Computed values

Task: estimate the LDA result for a (11-20)-oriented Ti4SiC2S surface in P-6m2, #187 (7.7 Å thick film).
Answer: WF 3.75 eV

Task: estimate the HSE06 result for the (10-10) surface of Y3PtAl3Si2 in P-62m (11.8 Å film).
Answer: WF 2.98 eV

Task: estimate the r2SCAN result for a neutral Se vacancy (V_{Se}) in a sheet of SbSe2 (48-atom simulation cell).
Answer: WF 5.38 eV

Q: What does PBEsol give for a (10-10)-oriented slab of KCoCl3 (slab thickness of about 12 Å, surface indexed in the ordered cell)?
A: The WF is 4.66 eV.

Task: estimate the PBEsol result for the (100) surface of PtPd6Ag2 in C2/m (4.1 Å film).
Answer: WF 4.76 eV

Task: estimate the EV93 result for a (110)-oriented slab of HfTa2Mn3 (with a thickness of about 9 Å).
Answer: WF 4.11 eV

Q: What does HISS give for a (110)-oriented HfZr4Ag surface in P4/mmm, #123 (4.4 Å thick film)?
A: The WF is 3.93 eV.

Q: What does WC give for a (110)-oriented HfPd4Zn5 surface in P4/mmm, #123 (8.7 Å thick film)?
A: The WF is 4.35 eV.